Simulation summary

We ran HSE06 on ordered GaP0.6As0.4 (Imm2) and found that its formation energy per atom is -0.5 eV/atom.
When Rb2CaBr4 (C2/m) is calculated with PBEsol, the formation energy per atom is -2.0 eV/atom.
When an ultrathin sheet of Hf2Ti2SnS10 (C2/m) (layer count 1) is calculated with SOGGA (remark: doubtful: it includes the strain energy of another functional's geometry), the formation energy per atom is -1.2 eV/atom.
We ran HSE06 on KLiNb2O6 (R3) (remark: doubtful) and found that its formation energy per atom is -2.6 eV/atom.
When Ta3Ru4Al (R-3m) is calculated with HSE06 (remark: doubtful: it includes the strain energy of another functional's geometry), the formation energy per atom is -0.7 eV/atom.
When NbGeTe4 (Cmc21) is calculated with HSE06+D3(BJ) (remark: doubtful: it includes the strain energy of another functional's geometry), the formation energy per atom is -0.3 eV/atom.
When ZrW2MoSe8 (Pmm2) is calculated with PET-OMAD-S (machine-learned potential) (remark: doubtful: it includes the strain energy of another functional's geometry), the formation energy per atom is -0.7 eV/atom.
We ran r2SCAN on BaRhPdSb2 (P4/nmm) and found that its formation energy per atom is -0.8 eV/atom.
We ran r2SCAN+rVV10 on RhMn3Te8 (R-3m) and found that its formation energy per atom is -0.4 eV/atom.
When Ti8C4NO3 (R-3m) is calculated with LDA (remark: doubtful: it includes the strain energy of another functional's geometry), the formation energy per atom is -1.9 eV/atom.
We ran rev-vdW-DF2 on a sheet of NaOsOCl4 (C2/m) (1 layer) and found that its formation energy per atom is -1.0 eV/atom.
We ran SevenNet-l3i5 (machine-learned potential) on YNi2CuGa4 (R-3m) and found that its formation energy per atom is -0.4 eV/atom.